In₂Au₄Sb(101̄1) (R3̄m, rhombohedral), 9.3 Å thick film by HSE06 (remark: doubtful: the cells may differ in a second way, such as a distortion that only some of them made, so their differences needn't come from the stated change) → work function 4.6 eV
NbTi₈(110) (I4/mmm, tetragonal), 6.1 Å thick film by r²SCAN → work function 4.0 eV
Rh₃Ru(0001) (P6₃/mmc, hexagonal), 8.6 Å thick film by rev-vdW-DF2 → work function 5.5 eV
Ta2Mo3 (P4/mmm), (001) surface, 8.0 Å film by r²SCAN → work function 3.8 eV